Simulation summary

The P<sub>S</sub> defect (site 1 of 4) in TiZr<sub>2</sub>HfS<sub>8</sub> in P-3m1, No. 164 (on 1 of 24 sublattice sites) was studied in HSE06+D3(BJ), where its calculated maximum bandgap in the neighbourhood of the Fermi energy equals 0.880 eV.
Within SOGGA11, the Hg<sub>Ga</sub> defect (site 2 of 2) in Ga<sub>4</sub>CaO<sub>7</sub> in C2/c, No. 15 (on 1 of 8 sublattice sites) is found to have a net spin magnetization integrated over the cell of 1 μ_B and a largest on-site spin moment of 0.374 μ_B.
Within HSE06, RbAg3Se2 in P-3m1 is found to have a unit-cell edge length a of 5.983 angstrom and a c lattice constant of 6.505 angstrom.
InAgBaP<sub>2</sub>(001) surface in C2/m, No. 12 (slab thickness = 9.1 Å) was studied in vdW-DF-C09, where its electron affinity (EA) equals 2.30 eV.
GaZnAgTe<sub>3</sub> in Cm, No. 8 was studied in r²SCAN, where its volume per atom equals 30.0 Å3/atom.
BaHAt(100) surface in P4/nmm, No. 129 (slab thickness = 7.1 Å) was studied in HSEsol, where its calculated smallest valence-to-conduction band gap at the same k-point equals 3.738 eV.
Zn substituting for Ir in Cr3Ir in Pm-3n (1 in 8) was studied in r²SCAN, where its substitution energy equals 0.89 eV.
Within OFR2, the S<sub>N</sub> defect (next to 3 Hf and 3 Zr) in ZrHf<sub>3</sub>C<sub>3</sub>N in Cm, No. 8 (on 1 of 6 sublattice sites) (remark: doubtful: it includes the strain energy of another functional's geometry) is found to have a substitution energy of 1.77 eV.
FePd2Au in P4/mmm was studied in r²SCAN (remark: doubtful: it relaxed to a cell whose proportions differ from the given one's by over 8%), where its D(E) averaged from about 0.2 eV below to about 0.2 eV above E<sub>F</sub> equals 0.426 states/eV per atom, its Fermi-surface average of v<sub>F</sub> equals 5.673 10⁵ m/s, its DOS spin polarization near E<sub>F</sub> equals -46.96 %, its shear modulus (VRH average) equals 45.84 GPa, its E<sub>VRH</sub> equals 126.1 GPa and its elastic tensor component C<sub>11</sub> equals 216.7 GPa.
The neutral Vac<sub>Fe</sub> defect (site 2 of 2) in Pd<sub>3</sub>PtFe<sub>4</sub> in Pmma, No. 51 (supercell of 32 atoms) was studied in r²SCAN, where its D(E) averaged from about 0.4 eV below to about 0.4 eV above E<sub>F</sub> equals 0.651 states/eV per atom, its DOS spin polarization near E<sub>F</sub> equals -60.83 %, its net spin magnetization integrated over the cell equals 52.47 μ_B and its largest on-site spin moment equals 3.309 μ_B.
CrTlBF<sub>6</sub> in P1, No. 1 was studied in PBEsol, where its c lattice constant equals 6.812 angstrom, its theoretical density equals 4.002 g/cc, its nearest-neighbor distance averaged over all atoms equals 1.679 angstrom and its avg. distance from Tl to its 2 NNs equals 2.560 angstrom.
The neutral Vac<sub>Mo</sub> defect in Al<sub>12</sub>Mo<sub>2</sub>TiTa in I4/mmm, No. 139 (supercell of 32 atoms) was studied in PBEsol, where its D(E) averaged from about 0.4 eV below to about 0.4 eV above E<sub>F</sub> equals 0.307 states/eV per atom.
IrLaCa<sub>2</sub>Sr in P2/m, No. 10 was studied in HSE06, where its D(E) averaged from about 0.4 eV below to about 0.4 eV above E<sub>F</sub> equals 0.609 states/eV per atom.
Within r²SCAN, PdZrAs in P31m, No. 157 is found to have a unit-cell edge length a of 6.727 angstrom and a c lattice constant of 3.967 angstrom.
The P<sub>Te</sub> defect (site 1 of 2) in Mo<sub>3</sub>NbSe<sub>6</sub>Te<sub>2</sub> in P3m1, No. 156 (on 1 of 8 sublattice sites) was studied in r²SCAN-L, where its D(E) averaged from about 0.4 eV below to about 0.4 eV above E<sub>F</sub> equals 0.381 states/eV per atom.
Ni<sub>2</sub>CoMn in I4/mmm, No. 139 was studied in PBEsol, where its elastic tensor component C<sub>12</sub> equals 176.2 GPa, its elastic tensor component C<sub>13</sub> equals 150.6 GPa, its elastic tensor component C<sub>33</sub> equals 340.3 GPa, its elastic tensor component C<sub>44</sub> equals 150.1 GPa, its largest on-site spin moment equals 2.542 μ_B and its Poisson's ratio (Hill) equals 0.275.